Simulation summary

r2SCAN gives Sc2GdN3 in P-3m1 a volume of 12.7 Å³/atom.
r2SCAN predicts that AlCdGd3S7 in P6_3 (remark: the magnetic order is undecided) has a largest atomic moment of 6.98 μB, a magnetisation of 0.00 T and a lead of parallel spins over the best other order of -1 meV per magnetic atom.